First-principles data

Task: estimate the DFT (r2SCAN) result for LiLa2AsO6 (R-3).
Answer: computed lowest direct bandgap 4.97 eV

Task: estimate the r2SCANh result for SrY2S4 (Pnma).
Answer: computed lowest direct bandgap 2.82 eV, ρ_calc 3.80 g/cm³ and decomposition energy (negative if stable) -38 meV per atom
When it is measured, the band gap is 3.1 eV (orthorhombic) and the density is 3.82 g/cm³ (orthorhombic, X-ray density).